DFT results

We ran DFT (r2SCAN) on the (110) surface of antiperovskite Fe3RhN (Pm-3m) and found that its surface formation energy is 2.11 J/m².

We ran r²SCAN+U on Mn7Mo8O48SnSr16 (P-1, no. 2) (remark: the magnetic order is undecided) and found that its magnetic moment per atom is 0.04 Bohr magnetons per atom.

When GaLa2N3 (C2/c, no. 15) (face: (1 0 -1), atoms: as cut) is calculated with a search for surface states (r²SCAN), the theoretical surface bandgap Eg is 1.13 eV.

When alpha-H2Mg is calculated with DFT (r2SCAN), the enthalpy of formation is -0.27 eV/atom. When it is measured, the formation enthalpy is -75.3 kJ/mol, or -0.26 eV/atom (298.15 K).

When C2LiO6Y (I-42d, no. 122) is calculated with hybrid DFT (HSE06), the theoretical band-gap energy is 6.98 eV.

When the (100) surface of MgZn2S3 (Cmc21) is calculated with HSE06, as a correction to r²SCAN+rVV10, the HSE06-calculated ionization energy (IE) is 7.08 eV and the electron affinity (EA) from the HSE06 hybrid functional is 3.12 eV.

We ran r²SCAN+rVV10 on a neutral Cd vacancy in Cd3Se2S (Cc) (Cd-rich) and found that its E_f is 3.74 eV.

We ran r²SCAN+rVV10 on anhydrous copper nitroprusside (C5CuFeN6O) and found that its average volume per atom is 19.3 Å³ per atom.

When Ag4Ir3O32S8W (P-1, no. 2) is calculated with r²SCANh, the average volume per atom is 12.7 Å³ per atom.

We ran DFT (r2SCAN) on RhAuSn2 (P-3m1) and found that its magnetic moment per atom is 0.00 Bohr magnetons per atom.

When C4RuSc3 (Immm, no. 71) is calculated with DFT (PBEsol), the calculated density is 5.25 g/cc, the E_hull (compound itself excluded from the hull) is -125 meV atom⁻¹ and the N(EF) is 0.36 per eV per atom.

We ran DFT (r2SCAN) on FeNb3S6 (P6322, no. 182) and found that its enthalpy of formation is -1.20 eV/atom.